Calculated properties

Within r2SCAN, the (1 0 1) surface plane of lithium calcium magnesium fluoride (LiCa7Mg16F48) [P2] is found to have a specific surface energy of 0.5 J m-2.

a Zr30BeIn4CBi18(10-12) slab [P-31m] was studied in r2SCAN, where its specific surface energy equals 1.1 J m-2.